Simulation summary

formula	case	functional	remark	C_Q (e²qQ/h) of ¹⁷O [MHz]
amorphous InGaZnO4	O atom (bonded to 2 In, 1 Ga and 2 Zn; 3.01 Å from the defect) at an O vacancy (charge 0; the missing O was bonded to 1 In, 1 Ga and 2 Zn; nearest metals In at 1.7 Å, Zn at 1.9 Å, Zn at 2.1 Å, Ga at 2.6 Å and In at 3.3 Å)	HSE06 on r2SCAN geometries	such values missed their lab check; a learned potential made the glass	1.40